1. non-crystalline SiO$_2$ with 4.1 surface OH groups per square nanometer, Hf(NO3)4 adsorbed on a full inhibitor layer of acetic acid (bound by AcOH + OH* → C2H3O2* + H2O; 3.4 per nm²), 1.45 nm² cell: r²SCAN+rVV10 (remark: not checked against measurements; one patch of a glass that a learned potential made; the slab has a lower form) molecular E$_{ads}$, negative for exothermic adsorption -1.52 eV